| compound | symmetry | case | method | remark | result |
|---|---|---|---|---|---|
| (101)-oriented alpha-cristobalite SiO2 with 4.9 Q3 Si-OH surface sites per nm² | - | band of the Hf-Cl stretch of Cl bonded to Hf (one mode per cell) at the reacting site after the step Zn-O-H* + HfCl4 → Zn-O-HfCl3* + HCl (earlier: ZnMe2 binds at O-H and loses Me as CH4, then H2O replaces the grafted group's Me with OH, releasing CH4), 1.6 nm² cell | rev-vdW-DF2 | the product may have lower forms | mean length of the stretching bonds 2.370 Å |
| ruthenium(IV) oxide | No. 136 | He interstitial migration | r2SCAN+rVV10 on rescaled r2SCAN geometries | not checked against measurements; run without spin, though r2SCAN would give the crystal moments | migration barrier for diffusion in three dimensions (without zero-point energy) 1.58 eV; migration barrier for diffusion in three dimensions (with zero-point energy from r2SCAN) 1.60 eV |
| one Ca atom on free-standing monolayer 1T-TiS2 with two S vacancies, one in each face and as close as they can be | - | - | RPBE on r2SCAN+rVV10 geometries | the same calculation in r2SCAN+rVV10 missed its lab check; includes a lasting relaxation of the sheet; the empty opening is metastable | binding energy (at its deepest site, against the free atom, positive if bound) 3.74 eV; energy relative to an adatom on the pristine sheet (at its deepest site) 0.38 eV |
| Ru | Fm-3m | in uniaxial strain normal to (110), lateral lattice held | DFT-r2SCAN | not checked against measurements; run without spin, though a magnetic state lies lower at the highest stress; in r2SCAN an instability sets in before the peak | ideal strength in uniaxial strain (first peak of the true stress) 53.7 GPa; engineering tensile strain at the peak stress 21 %; ratio of the ideal strength to the longitudinal modulus 0.085 |
| SiH3(NMe2) adsorbed on zinc-blende ZnS(110), with one H2S for each top Zn, a third of them split into SH and H | - | coverage 0.82 per nm², intact | RPBE-D3//r2SCAN+rVV10 | not checked against measurements; the surface is metastable, as it has a lower form; at best metastable, as a reacted form is lower in r2SCAN+rVV10 | adsorption energy (negative if bound) -0.53 eV |
| gallium nitride | No. 186 | N primary knock-on atom (PKA), wurtzite structure, bonded to 4 Ga, 192-atom cell at 0 K, kicked along [0.11 0.08 -0.19 -1], 10° from pointing at a bonded neighbour, on a line that passes 0.3 Å from the Ga atom 1.9 Å ahead | r2SCAN molecular dynamics | - | farthest excursion of the struck atom (after a recoil of 32.6 eV) 4.40 Å; farthest excursion of the struck atom (after a recoil of 35.7 eV) 4.59 Å |
| vapor-phase ligand metathesis of SiH(OCH3)3 with AlH3 giving SiH2(OCH3)2 and AlH2(CH3O) | - | - | ωB97M-V//ωB97X-D3(BJ) | - | Eckart tunneling factor at the highest transition state (100 °C) 1; Eckart tunneling factor at the highest transition state (200 °C) 1; Eckart tunneling factor at the highest transition state (300 °C) 1; Eckart tunneling factor at the highest transition state (400 °C) 1 |
| α-quartz germania | - | O-site F adjacent to Ge-site Y, charge -1, spin 1/2, about C1 symmetry, nucleus: Y with 3 O at 2.06 to 2.09 Å and 1 F at 2.16 Å, part of the defect, 3.11 Å from the atom with the most spin | DFT-HSE06 | this charge is never the stable one | net spin on the atom (in its Voronoi cell) 0.043 electrons; net s spin on the atom (in its PAW sphere) 0.004 electrons; net p spin on the atom (in its PAW sphere) 0.015 electrons; net d spin on the atom (in its PAW sphere) 0.011 electrons; net f spin on the atom (in its PAW sphere) 0.004 electrons |
| zircon-type ZrSiO4 | - | Zr-site La adjacent to the O vacancy, in its lowest form at each charge | DD-r2SCAN | not checked against measurements | transition level above valence band (+1/-1) 4.37 eV; pressure coefficient of the transition level's height above the valence band (+1/-1) -5 meV/GPa; pressure coefficient of the transition level's depth below the conduction band (+1/-1) 31 meV/GPa |
| (110) slab in vacuum with 10 cation layers cleaved from bulk rock-salt AlN (space group Fm-3m) | - | 2×2 cell, with 2 H2O taken up on each face per 46 Å² cell | r2SCAN+rVV10 | not checked against measurements; sensitive to the arrangement of H; the k-mesh can miss a band edge | electron affinity (from the bulk band edge, mean of both faces) -1.66 eV |
| bare MgO (100) substrate | - | surface Mg atom (bonded to 5 O; 2.2 Å below the adsorbate-free surface's top heavy atom) beside intact adsorbed Mo(CO)6, coverage 0.71 per nm² | r2SCAN ΔSCF on r2SCAN+rVV10 geometries | its lab check passed, but had no case like this; a bond of the surface opens | core-level Mg 2p3/2 binding-energy shift (relative to the substrate's own line) 0.46 eV; initial-state part of the Mg 2p3/2 shift (relative to the substrate's own line) 0.51 eV; final-state (screening) part of the Mg 2p3/2 shift (relative to the substrate's own line) -0.05 eV |
| gaseous SbCl3(thf) | - | name: trichloro(tetrahydrofuran)antimony | ωB97X-D3(BJ) | - | shortest Sb-Cl distance (center to ligand) 2.337 Å; longest Sb-Cl distance (center to ligand) 2.353 Å; Sb-O distance 2.663 Å; smallest Cl-Sb-Cl angle 94 degrees; largest Cl-Sb-Cl angle 97 degrees; smallest Cl-Sb-O angle 82 degrees |
| amorphous oxide with a metal composition of In:Ga:Zn = 1:2:1 | - | O atom (bonded to 2 Ga and 1 Zn at 1.88 to 1.95 Å), defect-free, quenched sample 7 | HSE06 on r2SCAN geometries | such values missed their lab check; a learned potential made the glass | quadrupole coupling C_Q of ¹⁷O 5.70 MHz |
| InGaZnO4 | P2/m | Li on Zn's site next to N on O's site, with its cations ordered, on the O site with 2 Ga + 2 Zn neighbours at a mean 2.03 Å, net spin 1 μB at charge +3 and 2 μB at charge +2, in a metastable form at charge +3 | DFT-HSE06 | it has rearranged away from the named sites; one charge is never the lowest (negative U); one charge would lose its carrier to a band; from an extrapolated curve; such barriers missed their lab check, and real ones can be far lower | classical capture barrier from the configuration-coordinate curves (electron capture at charge +3) 0.37 eV; Marcus capture barrier (electron capture at charge +3) 0.51 eV; Marcus capture barrier (hole capture at charge +2) 0.39 eV |
| gaseous InMe2(NEt2) | - | name: (diethylamido)dimethylindium | G0W0@ωB97X-D3(BJ)//ωB97X-D3(BJ) | not checked against measurements | binding energy of occupied level 14 (counted from the highest, with levels of like energy grouped) 21.5 eV; binding energy of occupied level 15 (counted from the highest, with levels of like energy grouped) 21.5 eV; binding energy of occupied level 16 (counted from the highest, with levels of like energy grouped) 22.3 eV; binding energy of occupied level 17 (counted from the highest, with levels of like energy grouped) 23.6 eV; binding energy of occupied level 18 (counted from the highest, with levels of like energy grouped) 23.8 eV; binding energy of occupied level 19 (counted from the highest, with levels of like energy grouped) 24.0 eV |
| the aqueous cleavage of the Si-Ge bond of SiH3-GeH3 (a cluster model of SiGe) by NH2O⁻ | - | 3 further explicit waters, etchant at 1 mol/L, associative path | PBE0-D3(BJ)/SMD//B3LYP-D4 | this method missed its lab check; the change with temperature is unreliable; ωB97M-V's barriers for Ge and SiGe are far above those from measured etch rates | log10 of the Eyring rate per bond in s⁻¹ (80 °C, 1 mol/L of etchant) 4.0 |